DFT results

With HSE06 hybrid DFT, we obtain for a vacancy–arsenic defect pair (v_O–As_Si) in alpha-quartz SiO2 (P3221, trigonal) (charge 0, spin 1/2, about C1 symmetry, nucleus: O with 2 Si at 1.62 Å, 1.62 Å from the atom with the most spin, the higher in isotropic coupling's size of 2 such) an isotropic ¹⁷O hyperfine constant A_iso of -61.4 MHz, a ¹⁷O anisotropic hfi parameter (A∥ − a)/2 of -11.1 MHz, an oxygen-17 quadrupole coupling constant (QCC) of -4.96 MHz, an electric field gradient asymmetry parameter of 0.29, a spin-up minus spin-down electron count in the atom's Voronoi cell of 0.069 electrons and a spin-up minus spin-down s occupation in the atom's PAW sphere of 0.007 electrons.

Calculations on a hydrogen–aluminum defect pair (H_i–Al_Hf) in monoclinic HfO2 (P21/c, monoclinic) (charge +1, spin 1/2, about C1 symmetry, nucleus: O with 1 Al at 1.99 Å and 3 Hf at 2.21 to 2.61 Å, 2.47 Å from the atom with the most spin) with PBEsol on HSE06 geometries (remark: a lower, rearranged state exists) yield an isotropic ¹⁷O hyperfine constant A_iso of -14.1 MHz, a ¹⁷O anisotropic hfi parameter (A∥ − a)/2 of -21.3 MHz, an oxygen-17 quadrupole coupling constant (QCC) of -2.15 MHz and a spin-up minus spin-down electron count in the atom's Voronoi cell of 0.139 electrons.